Computed values

[r2SCAN] Ti4Pd20AgAu11In4 (space group P2/m), (001) surface: E_ads(O) from r2SCAN = 2.57 eV, ΔE_OOH* (r2SCAN) = 4.42 eV, atomic oxygen adsorption energy minus OOH adsorption energy from the r²SCAN meta-GGA = -1.85 eV
[r2SCAN] manganese monogermanide (space group P63/mmc), (10-10) face, slab: large: E_ads(O) from r2SCAN = 0.11 eV
[r2SCAN] Co2RhPt (space group P2/m), (001) surface, slab: large: E_ads(O) from r2SCAN = 0.37 eV
[r2SCAN] D03 Cu3Al, (110) face, slab: large: E_ads(O) from r2SCAN = -0.22 eV
[r2SCAN] Pd3Se (space group Cmcm), (112) face: E_ads(O) from r2SCAN = 1.90 eV, ΔE_OH* (r2SCAN) = 0.53 eV, atomic oxygen adsorption energy minus OH adsorption energy from the r²SCAN meta-GGA = 1.37 eV
[r2SCAN] KTa8C4Se8 (space group P-3m1), (0001) face, slab: large: E_ads(O) from r2SCAN = 2.37 eV
[r2SCAN] HfCd (space group P4mm), (001) face: E_ads(O) from r2SCAN = 0.16 eV
[r2SCAN] TiCoGe2 (space group Pbam), (001) face: E_ads(O) from r2SCAN = -2.01 eV, E_ads(N) from r2SCAN = -1.51 eV, r2SCAN-calculated ΔΔE_ads(N − O) = 0.50 eV
[r2SCAN] Sc3TiTa4C8 (space group R-3m), (01-12) surface, slab: large: E_ads(O) from r2SCAN = -0.32 eV, ΔE_OH* (r2SCAN) = -0.27 eV, atomic oxygen adsorption energy minus OH adsorption energy from the r²SCAN meta-GGA = -0.04 eV
[r2SCAN] Co5Pt4 (space group I4/mmm), (109) face: E_ads(O) from r2SCAN = -0.44 eV
[r2SCAN] MnFeCo2 (space group P4/mmm), (100) surface: E_ads(O) from r2SCAN = -1.02 eV
[r2SCAN] Tl2Sc6Sb3Se6 (space group P-31m), (0001) face, slab: large: E_ads(O) from r2SCAN = 1.52 eV
[r2SCAN] Co2Ni13 (space group P-1), (2-10) face: E_ads(O) from r2SCAN = -0.22 eV
[r2SCAN] diiron boride (space group P-62m), (11-21) face, slab: large: E_ads(O) from r2SCAN = -1.41 eV
[r2SCAN] Fe7Co11 (space group Cmmm), (010) face, slab: large: E_ads(O) from r2SCAN = -0.40 eV
[r2SCAN] PdSn2 (space group Pa-3), (211) surface, slab: large: E_ads(O) from r2SCAN = -0.08 eV, ΔE_CO* (r2SCAN) = -0.72 eV, atomic oxygen adsorption energy minus CO adsorption energy from the r²SCAN meta-GGA = 0.64 eV